A neutral vanadium vacancy (Vac_V) in BaO6V2 [C2/m, No. 12] (27-site supercell) was studied in DFT-PBEsol, where its largest displacement magnitude among host-lattice atoms equals 1.040 angstrom.

A neutral native O interstitial (O_i) in FeLa2MgO6 [R-3, No. 148] (40-site supercell) was studied in DFT-PBEsol, where its largest displacement magnitude among host-lattice atoms equals 0.535 angstrom.

Neutral H at an interstitial site (H_i) in CuRh9Ti2 [P4/mmm, No. 123] (48-site supercell) was studied in DFT (r2SCAN), where its largest displacement magnitude among host-lattice atoms equals 0.028 angstrom.

Within DFT (r2SCAN), a neutral native Cl interstitial (Cl_i) in BiCl6MgRb [P312, No. 149] (27-site supercell) is found to have a largest displacement magnitude among host-lattice atoms of 0.571 angstrom.

A neutral N interstitial in Ti2NbAl9 [Immm] (36-atom cell) was studied in DFT (r2SCAN), where its largest displacement magnitude among host-lattice atoms equals 0.089 angstrom.

Within DFT (r2SCAN), a neutral H interstitial in BPSe4 [I-4] (30-atom cell) is found to have a largest displacement magnitude among host-lattice atoms of 0.467 angstrom.

A neutral native Pd interstitial (Pd_i) in InPdPtY [P63mc, No. 186] (32-site supercell) was studied in DFT (r2SCAN), where its largest displacement magnitude among host-lattice atoms equals 0.408 angstrom.

Within DFT (r2SCAN), neutral B at an interstitial site (B_i) in AuCaGeLa [F-43m, No. 216] (32-site supercell) is found to have a largest displacement magnitude among host-lattice atoms of 0.473 angstrom.